{"formula": "α-cristobalite SiO2(101) with a single-silanol density of 4.9 nm⁻²", "case": "band of the Hf-N stretch of N bonded to two C and Hf (mixed with the rock of CH3 bonded to N; symmetric N-C stretch of CH3 bonded to N; 2 modes per cell) at the reacting site after the step Zr-O-H* + Hf(NMe2)4 → Zr-O-Hf(NMe2)3* + HNMe2 (earlier: ZrCl4 binds at O-H and loses Cl as HCl, then H2O replaces the grafted group's Cl with OH, releasing HCl (three times)), cell area 1.6 nm²", "xc": "r²SCAN+rVV10", "remark": "the product may have lower forms", "d_avg of the bonds involved in the stretching mode [Å]": 2.031, "bond-projected interatomic force constant in Cartesian coordinates [eV/Å²]": 18.2, "share of the assigned vibration in the band [%]": 42}